## SnRa₂O₄ [I4/mmm]
r2SCAN results
average volume per atom: 17 Å³/atom

## BaPt2 [Fd-3m]
r2SCAN results
Fermi-level DOS projected onto Ba 5d orbitals (per eV per Ba atom): 0.23
Fermi-level DOS projected onto Pt 5d orbitals (per eV per Pt atom): 0.38

## Zn₉Cu₂Sr₃ [Immm]
r2SCAN results
formation energy per atom: -0.2 eV atom⁻¹

## Al₂Pt₃Mg₂ [R3̄m]
r2SCAN results
average volume per atom: 16 Å³/atom

## SnHgK₂Te₄ [I4̄2m]
r2SCAN+rVV10 results
in-plane (ab) electron effective mass: 0.27 m₀
electron m* (∥ c): 0.25 m₀

## Bi₆GeSe₁₀ [R3̄m]
r2SCAN+rVV10 results
splitting of the top two valence bands: 0.03 eV

## AgRhSrGe [P4/nmm]
r2SCAN results
imaginary part of the interband dielectric function at 3 eV: 8.4
imaginary part of the interband dielectric function at 5 eV: 4.4

## AgNi₃Y₄ [Pmm2]
r2SCAN results
average partial charge on yttrium by Bader partitioning: 1.51 e
average partial charge on nickel by Bader partitioning: -1.51 e
average partial charge on silver by Bader partitioning: -1.50 e

## CrGdI₆ [C2]
r2SCAN+U+rVV10 results
conduction-band effective mass at 8° from [101]: 1.0 m₀
effective electron mass in the b direction: 3.1 m₀
conduction-band effective mass at 7° from [101̄]: 12 m₀

## Hf₃BSe₃ [P2₁/m]
r2SCAN results
average partial charge on hafnium by Bader partitioning: 1.87 e
average partial charge on boron by Bader partitioning: -2.22 e
average partial charge on selenium by Bader partitioning: -1.13 e

## Cu₅Pt₆As [Immm]
r2SCAN results
calculated electronic band gap Eg with SOC included: 0.00 eV

## Ir₂Mg₃H₁₂ [Cm]
r2SCAN results
average partial charge on magnesium by Bader partitioning: 1.72 e
average partial charge on iridium by Bader partitioning: -0.33 e
average partial charge on hydrogen by Bader partitioning: -0.37 e

## GaCuHfSc [F4̄3m]
r2SCAN results
μ_Sc: 0.26 Bohr magnetons
μ_Hf: 0.25 Bohr magnetons
μ_Cu: 0.05 Bohr magnetons
μ_Ga: -0.03 Bohr magnetons

## Sn₂Sr₄N [I4₁/amd]
r2SCAN results
magnetization M: 0.1 μB per atom

## BiCdBF₁₀ [P2₁/c]
r2SCAN results
per-atom electron population of the occupied Bi(6s) states: 0.9
barycentre of the filled part of the Bi 6s band referenced to the valence band edge Ev: -7.75 eV
per-atom electron population of the occupied Bi(6p) states: 0.8
barycentre of the filled part of the Bi 6p band referenced to the valence band edge Ev: -3.01 eV
per-atom electron population of the occupied Cd(4d) states: 10
barycentre of the filled part of the Cd 4d band referenced to the valence band edge Ev: -4.26 eV

## UCeNa₂Cl₈ [P2/m]
r2SCAN+U shifted to the HSE06 gap results
static refractive index n(0): 1.67
electronic contribution to the dielectric constant: 2.79
refractive index at a wavelength of 589 nm: 1.71
long-wavelength birefringence: 0.063
birefringence at a wavelength of 589 nm: 0.090
photon energy at which the direct absorption coefficient reaches 1 μm⁻¹: 2.52 eV

## La4P3 [R-3m]
r2SCAN+rVV10 results
magnetization: 0.022 T
spin polarization of the density of states at the Fermi level: -6 %

## SnGa₃Pd₄Ba₂ [P4̄m2]
r2SCAN results
average partial charge on barium by Bader partitioning: 1.27 e
average partial charge on palladium by Bader partitioning: -0.82 e
average partial charge on gallium by Bader partitioning: 0.19 e
average partial charge on tin by Bader partitioning: 0.19 e

## Bi₃CuNd₅ [P6₃/mcm]
r2SCAN+rVV10 results
net moment of the non-4f electrons: 0.93 μB per formula unit
non-4f contribution to the magnetisation: 0.042 T
spin polarization P at EF (%, excl. 4f moments): 6

## K3Ag3CdBr8 [R-3m]
r2SCAN+rVV10 results
convex hull distance ΔE_hull: 38 meV/atom
atomization energy per atom: 2.84 eV atom⁻¹
D_calc: 4.42 g/cc

## BaSi₆ [Im3̄m]
r2SCAN results
single-crystal elastic constant C11: 134 GPa
single-crystal elastic constant C12: 48.4 GPa
single-crystal elastic constant C44: 5.9 GPa

## AuCuPd₂Sc₄ [R3̄m]
r2SCAN results
K0: 113 GPa

## V₂NpLi₃S₆ [C2/m]
r2SCAN results
convex hull distance ΔE_hull: 1 meV/atom
atomization energy per atom: 4.57 eV atom⁻¹
D_calc: 4.34 g/cc
ΔEf with SOC: -1.552 eV atom⁻¹

## Y₁₃Lu₃O₂₄ [C2]
r2SCAN results
single-crystal elastic constant C46: -0.4 GPa